According to rev-vdW-DF2, the reaction cyclo[CH2CH2CHCHCH]* → CpH* + H* on Al/Cu-terminated η2-CuAl(001) (axes b < c < a) (remark: this method missed its lab check) has a reaction barrier measured from the adsorbed reactant of 1.12 eV.